{"compound": "beryllium-doped ZrO2 in the polar Pca2_1 phase, Be on 3.12% of cation sites with compensating V_O on 1.56% of O sites", "system": "stress-free, one quasi-random Zr31BeO63 cell, uniform polarization reversal with the polar and spacer layers swapping roles", "method": "PBEsol", "remark": "not checked against measurements", "switching barrier [meV per formula unit]": 23.7, "energy of the reversed state relative to the start, with the dopants left in place [meV per formula unit]": -6.3, "spontaneous polarization (half the charge switched along c) [μC/cm²]": 47.0}
{"compound": "gas-phase reaction AlH2(iPr-amd) → AlH2(CH3) + CH3CH(CH3)NC(CH3)NCHCH3", "system": "iPr-amd: N,N'-diisopropylacetamidinate", "method": "CCSD(T)//PBE0-D3(BJ)", "remark": "the same calculation in ωB97M-V missed its lab check on main-group barriers; the saddle lies below the separated products; a bond opens before this saddle, over an unknown barrier", "activation enthalpy at 298 K (one step) [kJ/mol]": 228.6}
{"compound": "pristine TiN(100)", "system": "N atom (in C3H8N; bonded to 2 C, and to Ti of the surface) of the adsorbed product of the step Hf(NEtMe)4 → Hf(NEtMe)3* + NEtMe*, coverage 0.86 per nm²", "method": "r2SCAN ΔSCF on r2SCAN+rVV10 geometries", "remark": "its lab check passed, but had no case like this; the product may have lower forms", "initial-state part of the N 1s shift (relative to the substrate's own line) [eV]": -0.25}
{"compound": "vapor-phase BH3 addition to MoO2I2 producing MoH(O)(BH2O)I2", "method": "transition-state theory with Eckart tunneling on CCSD(T)//ωB97X-D3(BJ)", "remark": "not checked against measurements; in ωB97M-V at 300 °C it's limited by collisions, so only an upper bound; one step's saddle wasn't found in DFT; overstated, as the saddle lies below the reactants; may be far slower at low pressure; its basis overbinds saddles with such heavy atoms, so the barrier is probably too low", "log10 of the rate constant in cm³ molecule⁻¹ s⁻¹ (100 °C, high-pressure limit)": -9.2, "log10 of the rate constant in cm³ molecule⁻¹ s⁻¹ (200 °C, high-pressure limit)": -9.2, "log10 of the rate constant in cm³ molecule⁻¹ s⁻¹ (300 °C, high-pressure limit)": -9.3, "log10 of the rate constant in cm³ molecule⁻¹ s⁻¹ (400 °C, high-pressure limit)": -9.5}
{"compound": "SiCl4 adsorbed on bare Al(111)", "system": "coverage 0.91 per nm², reacted: split into SiCl3 (on Al) and Cl (on Al), 1 Si-Cl bond opened", "method": "vdW-DF2", "remark": "the same calculation in r2SCAN+rVV10 missed its lab check; the product may have another structure in this method; other products may be lower", "reactive adsorption energy from the gas (negative if exothermic) [eV]": -1.28}
{"compound": "Ru(0001), with a full layer of H in fcc hollows", "system": "C atom (in C3H2CoNO4; bonded to O and Co; one of 3 alike) of reacted Co(CO)3(NO) (turned into C3HCoNO4 (with H from the slab, on H and Ru)), coverage 0.99 per nm²", "method": "r2SCAN ΔSCF on r2SCAN+rVV10 geometries", "remark": "its lab check passed, but had no case like this; other products may be lower", "core-level C 1s binding energy (from the Fermi level, calibrated to one measured line) [eV]": 286.47}
{"compound": "decomposition step of surface-bound cyclic CH2CH2CH2CH2CH2CH to cyclic CH2CH2CH2CH2CHCH plus adsorbed H on Co(0001)", "method": "RPBE//rev-vdW-DF2", "activation barrier from the adsorbed reactant [eV]": 0.41}
{"compound": "H2S adsorbate on a substrate-free WS2 monolayer", "system": "coverage 0.72 per nm², intact", "method": "r2SCAN+rVV10", "deformation energy of the surface [eV]": 0.00, "deformation energy of the adsorbate [eV]": 0.00, "interaction energy of the deformed adsorbate and surface [eV]": -0.16, "nonlocal dispersion term of the adsorption energy [eV]": -0.11, "zero-point energy change on adsorption [eV]": 0.03, "highest harmonic wavenumber of the adsorbate [cm-1]": 2696}
{"compound": "amorphous In-Zn oxide (In:Zn = 1:3)", "system": "Zn atom (bonded to 4 O; 3.06 Å from the defect) at an O vacancy holding two H (charge +2; as one H on metal and a hydroxyl; the missing O was bonded to 2 In and 2 Zn; nearest metals Zn at 1.8 Å, Zn at 2.3 Å, In at 2.5 Å, In at 2.6 Å and Zn at 2.8 Å)", "method": "r2SCAN", "remark": "such values missed their lab check; a learned potential made the glass", "quadrupole coupling C_Q of ⁶⁷Zn [MHz]": 26.8, "field-gradient asymmetry η": 0.61}
{"compound": "dissociative electron ionisation of an isolated CrO2F molecule giving neutral CrOF, O⁺ and 2 outgoing electrons", "method": "ωB97M-V//ωB97X-D3(BJ)", "remark": "not checked against measurements; the double hybrid and the other functionals disagree", "thermochemical threshold energy at 0 K [eV]": 18.03}
{"compound": "α-cristobalite SiO2(101) surface with 4.9 single silanols/nm²", "system": "etch step (*O)3SiF + PF3(g) → (*O)2SiF2 + *OPF2 (PF3 breaking the Si-O back bond), 1.63 nm² cell", "method": "r2SCAN+rVV10", "remark": "charges from the smooth valence density", "total Bader charge of the atoms that came from the gas (at the transition state) [e]": -0.11, "total Bader charge of the atoms that came from the gas (with the products adsorbed) [e]": -0.09}
{"compound": "dissociative electron ionisation of an isolated PbF2 molecule giving neutral PbF, F⁺ and 2 outgoing electrons", "method": "r2SCAN-D4//ωB97X-D3(BJ)", "remark": "not checked against measurements", "thermochemical threshold energy at 0 K [eV]": 22.01}
{"compound": "periclase (MgO)", "system": "Br_O center, charge +1", "method": "r2SCAN + T-matrix", "remark": "not checked against measurements; the defect's scattering is probably a little low; a weak resonance can come from the cell's size", "resonant phonon-scattering frequency [THz]": 5.1}
{"compound": "pristine W(110)", "system": "reaction AlCl3 → AlCl2* + Cl* at a full inhibitor layer of aniline (bound by aniline → C6H6N* + ½ H2; 2.0 per nm²), 1.48 nm² cell, gas at 10 Pa", "method": "transition-state theory on rev-vdW-DF2//r2SCAN+rVV10", "remark": "not checked against measurements; with estimated vibrations", "Arrhenius activation energy of the reaction from the adsorbed state (250 °C) [eV]": 0.32, "log10 of the rate constant of the reaction from the adsorbed state in s⁻¹ (250 °C)": 10.0, "log10 of the reverse rate constant in s⁻¹ (250 °C)": 8.7, "log10 of the forward rate per site in s⁻¹, ignoring the reverse reaction (250 °C)": 4.3}
{"compound": "gaseous InMe2(OMe)", "system": "name: methoxodimethylindium", "method": "ωB97M-V without VV10//ωB97X-D3(BJ)", "remark": "not checked against measurements", "mean static electronic polarizability [Å³]": 12.0}
{"compound": "isolated slab with 6 metal-atom layers built from bulk antipolar Pbca ZrO2 in the (100) orientation", "system": "indexed on a 10.1 × 5.3 × 5.1 Å cell, with 2 × (O replaced by 2 F) on each face per 27 Å² cell", "method": "r2SCAN+rVV10", "remark": "not checked against measurements", "mean cation Bader charge in cation layer 1 (counted from the surface, mean of both faces) [e]": 2.78, "mean cation Bader charge in cation layer 2 (counted from the surface, mean of both faces) [e]": 2.69, "mean cation Bader charge in cation layer 3 (counted from the surface, mean of both faces) [e]": 2.68}
{"compound": "gas-phase reaction AlMe2Cl → AlMeCl + Me", "method": "a collision-limit estimate on CCSD(T)//PBE0-D3(BJ)", "remark": "not checked against measurements", "log10 of an upper bound on the high-pressure rate constant in s⁻¹ (200 °C)": -20.1, "log10 of an upper bound on the high-pressure rate constant in s⁻¹ (300 °C)": -13.4, "log10 of an upper bound on the high-pressure rate constant in s⁻¹ (400 °C)": -8.8}
{"compound": "reaction of MoOF4 with HCOOH to form MoO(HCOO)F3 and HF in the gas phase", "method": "PW6B95-D3(BJ)//ωB97X-D3(BJ)", "remark": "the same calculation in ωB97M-V missed its lab check on transition metals' reaction enthalpies", "reaction enthalpy at 298 K [kJ/mol]": 19.1}
{"compound": "amorphous mixed oxide of indium, gallium and zinc in the atomic proportions 5:1:3", "system": "Zn atom (neighbours O at 1.92, 1.95 and 1.98 Å; H at 1.74 Å; nearest metal In at 3.21 Å; 1.74 Å from the defect) at an O vacancy holding two H (charge 0; as two H on metals; the missing O was bonded to 3 In and 1 Zn; nearest metals In at 2.0 Å, In at 2.5 Å, Zn at 2.5 Å, In at 2.7 Å and In at 2.8 Å)", "method": "r2SCAN", "remark": "not checked against measurements; a learned potential made the glass; includes a lasting rearrangement of the glass; with the core hole its sign may differ", "initial-state Zn 1s binding-energy shift (relative to its element's mean in the defect-free film) [eV]": 0.38, "initial-state Zn 1s binding-energy shift (relative to the same atom without the defect) [eV]": 0.56}
{"compound": "Ge(100)-(2×1), with one OH and one H on each dimer, and every OH on the same side of the row", "system": "band of the symmetric C-H stretch of CH2 bonded to C and N (2 modes per cell) at the reacting site after the step O-H* + Hf(NEtMe)4 → O-Hf(NEtMe)3* + HNEtMe, 1.3 nm² cell", "method": "r2SCAN+rVV10", "remark": "the product may have lower forms", "mean length of the stretching bonds [Å]": 1.104, "Cartesian force constant between the bond's two atoms (along the bond) [eV/Å²]": 26.5}
{"compound": "tetragonal (P42/nmc) Hf0.5Zr0.5O2 with Al on 6.25% of the cation sites, compensating vacancies on 1.56% of the O sites and uncompensated vacancies on 3.12% of the O sites", "system": "stress-free, one quasi-random Hf15Zr15Al2O61 cell", "method": "LDA", "remark": "the same calculation in r2SCAN+rVV10 missed its lab check", "energy relative to the polar Pca21 phase [meV per formula unit]": 12.4}
{"compound": "CO(ads) on hex. MoSi2(10-11) (Si-term.)", "method": "r2SCAN+rVV10//rev-vdW-DF2", "remark": "the same calculation in rev-vdW-DF2 missed its lab check", "adsorption energy (negative if bound) [eV]": -1.45, "formation energy (against CH4(g), H2O(g) and H2(g)) [eV]": 1.62}
{"compound": "fcc Ir(100) under a thin melt-quenched SiO2 layer", "system": "layer of 38 atoms per nm², mean of 2 samples, 118 Å² surface cell", "method": "r2SCAN + Boltzmann transport", "remark": "this method missed its lab check; a learned potential made the layer", "diffuseness 1 - p of electron scattering (share of drift momentum lost, 0 if specular)": 0.730, "added resistivity times thickness per surface of a thick film [μΩ cm nm]": 5.41}
{"compound": "transition structure for gas-phase silyl-group transfer between Rh(CH2CHCH2)3 and SiH2Cl2 to form Rh(CH2CHCH2)2(SiHCl2) and CH3CHCH2", "system": "singlet path", "method": "ωB97X-D3(BJ)", "Rh-C distance (breaking bond) [Å]": 2.23, "Rh-C Mayer bond order (breaking bond)": 0.69, "H-Si distance (breaking bond) [Å]": 1.99, "H-Si Mayer bond order (breaking bond)": 0.26, "Rh-Si distance (forming bond) [Å]": 2.29, "Rh-Si Mayer bond order (forming bond)": 0.78}
{"compound": "Ni2Si", "space_group": "Pnma", "system": "Ni on Si's site paired with one Si vacancy", "method": "PBEsol + transition-state theory with r2SCAN vibrations", "remark": "the same calculation in r2SCAN missed its lab check on diffusion in compounds; a lower path may exist", "log10 of the defect's own diffusion coefficient in cm²/s at 300 °C (along a)": -20.7}
{"compound": "a free-standing (001) film of 6 cation layers cut from β (C2/m) Ga2O3", "system": "indexed on a 12.2 × 3.0 × 5.8 Å cell, 2×1 cell, with 2 × (O replaced by 2 F) on each face per 37 Å² cell", "method": "one-shot HSE06 on r2SCAN+rVV10 orbitals and geometries", "remark": "not checked against measurements; the k-mesh can miss a band edge", "ionisation energy (mean of both faces) [eV]": 11.16, "electron affinity (mean of both faces) [eV]": 6.71, "calculated band gap (counting any surface states) [eV]": 4.45}
{"compound": "(0001) LaF3", "system": "ligand transfer F* + Si(CH3)4 → CH3* + SiF(CH3)3, which hands CH3 to a top La atom (originally bonded to 9 F), 1.33 nm² cell", "method": "HSE06-D3(BJ)//r2SCAN+rVV10", "remark": "r2SCAN+rVV10 missed its lab check on barriers; includes a rearrangement after desorption", "overall barrier (largest rise from any state to a later one, desorption included) [eV]": 2.13}
{"compound": "TiAlN2 (titanium aluminum nitride)", "space_group": "I4_1/amd, #141", "system": "O trapped at a vacancy of Al, O next to 2 Al and 3 Ti and 1 N, host N displaced off the lattice sites, including the vacancy's formation, O taken from O2 gas, removed Al referred to the pure element", "method": "r2SCAN", "remark": "not checked against measurements; a site further from the vacancy may bind it more", "solution energy (without zero-point energy) [eV]": 1.65, "solution energy (with zero-point energy) [eV]": 1.69}
{"compound": "Ga in place of one Si atom in the top plane of the Si-terminated PtSi(011) surface", "system": "axes b < a < c", "method": "rev-vdW-DF2", "height of Ga above the clean surface's top atoms [Å]": 0.13, "displacement of Ga from the lattice site [Å]": 0.13, "distance from Ga to the nearest Pt [Å]": 2.56, "distance from Ga to the nearest Si [Å]": 2.83, "Bader charge of Ga [e]": 0.52, "largest displacement of a host atom [Å]": 0.05}
{"compound": "B1 N1", "space_group": "F-43m, #216", "system": "Sb_B center, neutral", "method": "PBEsol (partly with r2SCAN force constants) + T-matrix and Boltzmann transport", "remark": "the same calculation in r2SCAN missed its lab check; from a small supercell, whose images affect the defect strongly", "lattice thermal conductivity at 300 K (1e17 defects/cm³) [W/(m K)]": 860, "lattice thermal conductivity at 300 K (1e18 defects/cm³) [W/(m K)]": 807, "lattice thermal conductivity at 300 K (1e19 defects/cm³) [W/(m K)]": 585, "lattice thermal conductivity at 300 K (1e20 defects/cm³) [W/(m K)]": 223}
{"compound": "Rh_Ni substitutional defect in amorphous Ni55W45", "system": "mean over sites", "method": "RPBE on r2SCAN geometries", "remark": "not checked against measurements; a learned potential made the glass; some hops end in hardly any well; sites were chosen for an easy hop of the host's atom", "barrier to hop into a neighbouring Ni vacancy [eV]": 0.70}
{"compound": "gaseous SiHF2Cl", "system": "name: chlorodifluorosilane", "method": "binary-encounter-Bethe (BEB) theory on Hartree-Fock orbitals with an ωB97M-V threshold", "remark": "not checked against measurements", "electron energy at the peak of the ionization cross section [eV]": 90}